Simulation summary

MnCo4Pd (space group P2/m) by PBEsol+DMFT → highest long-lived on-site d-electron moment in the paramagnetic (PM) phase 3.406 μB, largest unscreened (instantaneous) d-shell local moment 3.595 μB
Pd14CuBi (space group Amm2) by r2SCAN → electronic DOS in a window of about ±0.4 eV centered on the Fermi energy 1.289 states/eV per atom
ZrTa2WC4(11-20) surface (space group R3m), d_slab = 7.9 Å by HSE06 (remark: doubtful: it includes the strain energy of another functional's geometry) → γ_surf 3.3 J/m^2
Y3LuZn4P4O4 (space group Pm) by PBEsol → ΔE_f -1.9 eV atom⁻¹
wurtzite zinc monoselenide (space group P6_3mc), point defect Ca_Zn, site fraction 1/24 by r²SCAN+D3(BJ)-ATM → substitution energy E_sub -1.8 eV
SrZrCu10 (space group Pmmm) by optB88-vdW → electronic DOS in a window of about ±0.4 eV centered on the Fermi energy 0.547 states/eV per atom
MgIr2Sn2(10-10) surface (space group P-3m1), d_slab = 11.6 Å by HSE06 (remark: doubtful: it includes the strain energy of another functional's geometry) → γ_surf 1.6 J/m^2
TiMo2Al (space group F-43m) by r²SCAN+rVV10 → electronic DOS in a window of about ±0.4 eV centered on the Fermi energy 0.858 states/eV per atom
CsLiMgS2 (space group C2/m), neutral point defect Vac_Mg, 30-atom supercell, referenced to the pure elements by r2SCAN → ΔE_f 6.1 eV
CoFe2Se4(010) surface (space group C2/m), d_slab = 6.9 Å by PBEsol → magnetization M 0.4 μ_B/atom
BaCuGa3 (space group I4mm), neutral point defect H_i, 25-atom simulation cell by HSE12s → electronic DOS in a window of about ±0.4 eV centered on the Fermi energy 0.358 states/eV per atom
CoRhAs2 (space group Pmn2_1) by optPBE-vdW → calculated band gap 0.0 eV
MgCoNi2C (space group P4/mmm), neutral C vacancy, 30-atom cell, from the pure elements by PBEsol → ΔE_f 0.0 eV
RbKLi2Se2 (space group P4mm), point defect Bi_Se (site 2 of 2), site fraction 1/8 by LDA → net magnetic moment of the simulation cell (spin only) 0.999 μB, largest local spin magnetic moment μ_spin 0.316 μB
InGaB2As4 (space group P1) by BEEF-vdW (remark: doubtful: it includes the strain energy of another functional's geometry) → ΔE_f 0.1 eV atom⁻¹
ThZrTiO6 (space group Cm) by HISS → calculated smallest valence-to-conduction band gap at the same k-point 5.910 eV
CrClBr2 (space group C2/m) by rev-vdW-DF2 → harmonic average of the effective mass of holes over crystal directions 3.348 mₑ, largest local spin magnetic moment μ_spin 2.883 μB
ordered Ta0.25Nb0.75Mo (space group Pmmm), neutral point defect Vac_Nb (site 1 of 2), 32-atom supercell, referenced to the pure elements by PET-OMAD-S (machine-learned potential) → ΔE_f 4.5 eV
YHf2Zr3N6(100) surface (space group C2/m), d_slab = 13.7 Å by HISS → electronic DOS in a window of about ±0.2 eV centered on the Fermi energy 0.222 states/eV per atom
TaW2MoN4 (space group P-6m2), point defect C_N (next to 3 Mo and 3 W), site fraction 1/16 by rMS-RPBEl → electronic DOS in a window of about ±0.4 eV centered on the Fermi energy 0.294 states/eV per atom
YZr2Zn (space group P4mm), neutral point defect Vac_Y, 32-atom simulation cell by r2SCAN → electronic DOS in a window of about ±0.4 eV centered on the Fermi energy 0.937 states/eV per atom
wurtzite-stannite Ag2ZnGeS4(110) surface, d_slab = 10.2 Å by vdW-DF2 → valence band maximum below the vacuum level 5.8 eV
WIr2Al(110) surface (space group P4/mmm), d_slab = 4.0 Å by r2SCAN → electronic DOS in a window of about ±0.2 eV centered on the Fermi energy 0.779 states/eV per atom
alpha-sodium aluminum hexafluoride, point defect Ge_Al, site fraction 1/4 by HSE06 → calculated widest DOS gap near the Fermi level E_F 5.343 eV, calculated energy gap between occupied and unoccupied states 1.688 eV, net magnetic moment of the simulation cell (spin only) 1 μB, largest local spin magnetic moment μ_spin 0.307 μB